DFT results

Compound  Symmetry  Case  Method  Volume [Å³/atom]
Al2CoY  Cmcm  uniaxial strain ε = +0.5% along [100]  hybrid DFT (HSE06)  17.5